Simulation summary

Pca2_1 HfO2 (100) slab in vacuum (8 cation layers), bulk P along [001], H2O surface density of 2 per 25 Å² on each of the two faces by PBEsol on r²SCAN+rVV10 geometries (remark: not checked against measurements; sensitive to the arrangement of H) -> magnitude of the difference between its faces' vacuum levels 0.00 eV